First-principles data

indium monotelluride in R3m, rhombohedral by an optimally tuned hybrid (PBE-based, with a spin-orbit correction) -> calculated smallest vertical gap minus fundamental gap at the optimally tuned hybrid level 0.14 eV